Computed values

We ran r2SCAN+rVV10 on γ-InSe (R3m) with Ge on 2% of the In sites (3.4×10²⁰ cm⁻³) (bulk layered crystal, periodic array of neutral dopants, site beside 3 Se and 1 In (in its layer's upper half, along z), at the undoped r2SCAN+rVV10 lattice, site symmetry 3m) (remark: not checked against measurements; another form is close in energy, and other methods may prefer it) and found that its mean bond distance between the germanium atom and its first neighbours is 2.618 angstrom, its smallest interatomic separation between Ge and its nearest neighbors (NN) is 2.543 angstrom, its longest first-neighbour distance around the germanium atom is 2.841 angstrom, its off-centre displacement of germanium is 0.11 angstrom, its magnetic moment per dopant atom is 0.93 μB and its avg. NN bond length of the replaced host atom (undoped) is 2.680 angstrom. When hexagonal ZnO (P63mc) with Ge substituting for 6.25% of the Zn atoms (2.6×10²¹ cm⁻³) (periodic array of neutral dopants, at the undoped r2SCAN lattice, site symmetry m) is calculated with DFT-r2SCAN (remark: not checked against measurements), the mean bond distance between the germanium atom and its first neighbours is 2.152 angstrom, the smallest interatomic separation between Ge and its nearest neighbors (NN) is 1.850 angstrom, the longest first-neighbour distance around the germanium atom is 2.985 angstrom, the off-centre displacement of germanium is 0.35 angstrom, the avg. NN bond length of the replaced host atom (undoped) is 1.973 angstrom and the average relative lattice constant change expected on relaxing the supercell is -0.021 %.